Simulation summary

Ag2HgGeSe2Te2 (Fmm2, #42), +3% uniaxial strain along [100], other dimensions held
functional: DFT (PBEsol)
strain-induced change in total energy: 5.033 meV/atom
σ (uniaxial, tension positive): 1.840 GPa